DFT results

OFR2 predicts that Fe2CoAuN (P4/mmm, #123) has a net magnetization of 1.28 μB per atom.